When a neutral lithium interstitial defect (Liᵢ) in Al4 N6 Sc1 Y1 (Cm, #8) (36-atom simulation cell) is calculated with PBEsol, the greatest distance moved by any host atom is 0.188 Å.